Calculated properties

1. Al3 Mn4 Si1 (P4/mmm): DFT-PBEsol lowest optical phonon at the zone centre (negative if imaginary) 126.5 cm⁻¹
2. half-Heusler ZrRhSb: DFT (LDA) volume 20.0 Å³ per atom
3. Ba1 Cd1 O1 S1 (P6_3mc): HISS+SOC calculated smallest direct gap 3.505 eV
4. La6LuScO2 (Fm-3m), -1% biaxial strain in the (001) plane: WC calculated band gap 0.00 eV